Calculated properties

When LuYAl2O6 [R32] (at 6 GPa) is calculated with DFT-r2SCAN, the electron effective mass is 1.08 m_e.
We ran r2SCAN+D3(BJ) on SnF2Br2 [Cmmm] (+2.4% biaxial strain in (010), no Poisson relaxation) and found that its electron effective mass is 0.44 m_e.
When GaAl3PAs3 [R3m] is calculated with DFT-PBE, the electron effective mass is 0.10 m_e.
When SnCd3Zn4O8 [Cm] is calculated with DFT-r2SCAN, the electron effective mass is 0.76 m_e.
When ordered In0.5Ga0.5S [P-3m1] is calculated with PBE+D3(BJ), the electron effective mass is 0.18 m_e.
We ran r2SCAN+D3(BJ) on silicon diselenide (SiSe2) [Ibam] (under uniaxial strain of -2.4% in the [001] direction) and found that its electron effective mass is 0.70 m_e.
We ran DFT-PBEsol on M'-yttrium tantalate [P2/c] (-0.75% (001) biaxial strain) and found that its electron effective mass is 1.70 m_e.
When ordered Sc0.5Al0.5N [Cm] (under uniaxial strain of -3% in the [001] direction) is calculated with DFT-PBEsol, the electron effective mass is 0.78 m_e.
We ran DFT-PBEsol on HgCd3S4 [Pm] (at 4.5 GPa) and found that its electron effective mass is 0.09 m_e.
We ran DFT-PBE on Ba2ZrTiO6 [Pmm2] and found that its electron effective mass is 0.75 m_e.
When SnGeSi2O8 [Cmm2] is calculated with LDA (VWN), the electron effective mass is 0.32 m_e.
When Cu2InAlO4 [C2/m] (+1% biaxial strain in (010), no Poisson relaxation) is calculated with PBE+U+D3, the electron effective mass is 0.43 m_e.